Q: What does r²SCAN give for trigonal ZrTiFe$_4$ (space group No. 164)?
A: The ⟨V$_{Bader}$⟩(Zr) is 14.2 Å³, the ⟨V$_{Bader}$⟩(Ti) is 11.3 Å³ and the ⟨V$_{Bader}$⟩(Fe) is 14.8 Å³.

Task: estimate the r²SCAN result for monoclinic SrCaSn (space group No. 11).
Answer: ⟨V$_{Bader}$⟩(Sr) 24.1 Å³, ⟨V$_{Bader}$⟩(Ca) 17.3 Å³ and ⟨V$_{Bader}$⟩(Sn) 64.3 Å³

Task: estimate the r²SCAN result for LaRh2Al2 (space group P4/nmm).
Answer: ⟨V$_{Bader}$⟩(La) 21.2 Å³, ⟨V$_{Bader}$⟩(Rh) 28.0 Å³ and ⟨V$_{Bader}$⟩(Al) 8.6 Å³

Task: estimate the r2SCAN+rVV10 result for Cs3YU2Te6 (space group C2/m).
Answer: ⟨V$_{Bader}$⟩(Cs) 40.5 Å³, ⟨V$_{Bader}$⟩(Y) 17.0 Å³, ⟨V$_{Bader}$⟩(U) 24.9 Å³ and ⟨V$_{Bader}$⟩(Te) 49.8 Å³

Task: estimate the r2SCAN+rVV10 result for RbK3In2I6 (space group C2/m).
Answer: ⟨V$_{Bader}$⟩(Rb) 29.6 Å³, ⟨V$_{Bader}$⟩(K) 22.9 Å³, ⟨V$_{Bader}$⟩(In) 33.8 Å³ and ⟨V$_{Bader}$⟩(I) 59.1 Å³

Task: estimate the r²SCAN result for monoclinic PtGe (space group No. 12).
Answer: ⟨V$_{Bader}$⟩(Pt) 19.9 Å³ and ⟨V$_{Bader}$⟩(Ge) 14.1 Å³

Task: estimate the r2SCAN+rVV10 result for GaTe (space group C2/m).
Answer: ⟨V$_{Bader}$⟩(Ga) 20.7 Å³ and ⟨V$_{Bader}$⟩(Te) 43.6 Å³

Task: estimate the r2SCAN+rVV10 result for monoclinic CrSbS$_4$ (space group No. 12).
Answer: ⟨V$_{Bader}$⟩(Cr) 9.6 Å³, ⟨V$_{Bader}$⟩(Sb) 14.7 Å³ and ⟨V$_{Bader}$⟩(S) 25.5 Å³

Q: What does r²SCAN give for tetragonal Y$_6$CuAl$_2$ (space group No. 136)?
A: The ⟨V$_{Bader}$⟩(Y) is 21.7 Å³, the ⟨V$_{Bader}$⟩(Cu) is 27.0 Å³ and the ⟨V$_{Bader}$⟩(Al) is 39.8 Å³.

Q: What does r²SCAN give for Rb2KRhH6 (space group Fm-3m)?
A: The ⟨V$_{Bader}$⟩(Rb) is 27.3 Å³, the ⟨V$_{Bader}$⟩(K) is 21.1 Å³, the ⟨V$_{Bader}$⟩(Rh) is 18.5 Å³ and the ⟨V$_{Bader}$⟩(H) is 10.3 Å³.

Q: What does r²SCAN give for Sc7PS5 (space group Cmcm)?
A: The ⟨V$_{Bader}$⟩(Sc) is 11.9 Å³, the ⟨V$_{Bader}$⟩(P) is 30.2 Å³ and the ⟨V$_{Bader}$⟩(S) is 24.5 Å³.

Task: estimate the r²SCAN result for CaSnF6 (space group Fm-3m).
Answer: ⟨V$_{Bader}$⟩(Ca) 12.0 Å³, ⟨V$_{Bader}$⟩(Sn) 9.2 Å³ and ⟨V$_{Bader}$⟩(F) 17.5 Å³